DFT results

InSbOF5 (C2/m) | DFT-PBEsol | lattice parameter a: 9.362 Å | b: 7.053 Å | c-axis lattice parameter: 8.364 Å | ρ_calc: 4.580 g/cm³ | avg. NN distance rNN: 1.982 Å | β (conventional cell): 114.1 degrees
Co5Mo3 (R32), on the lattice of W5Mo3 | DFT-PBEsol | spin polarisation of the electronic states near the Fermi level: -11.65 % | maximum atom-resolved spin moment: 1.122 μ_B
alpha′-CoFe | r2SCAN+rVV10 | C12: 149.5 GPa | C44: 149.0 GPa | maximum atom-resolved spin moment: 3.025 μ_B | Hill-averaged Poisson ratio: 0.260 | longitudinal sound velocity vl (polycrystalline): 6.514 km s⁻¹ | speed of sound (shear waves, polycrystal): 3.711 km s⁻¹ [observed: ordered moment 3 μB (B2, for Fe, ordered alloy, approximate value, polarised neutron diffraction)]
Nb4AsP3 (C2) | DFT-PBE | lattice parameter a: 4.779 Å | b: 11.51 Å | c-axis lattice parameter: 4.779 Å | ρ_calc: 6.816 g/cm³ | avg. NN distance rNN: 2.549 Å